Calculated properties

[HISS+SOC] CaLa2SnO6 (R3, No. 146), in the PbLa2SnO6 lattice: calculated minimum direct energy gap = 5.899 eV
[DFT-LDA] ordered Mg0.6Zn0.4O (C2/m, No. 12), ε_biax = +1.5% in the (010) plane: calculated minimum direct energy gap = 2.673 eV
[vdW-DF-cx] Mg7S2Se3Te2 (R3m), -1% biaxial strain in the (0001) plane: calculated minimum direct energy gap = 1.445 eV
[DFT (PBEsol)] Rb2LiYF6 (Fm-3m, No. 225): calculated minimum direct energy gap = 7.085 eV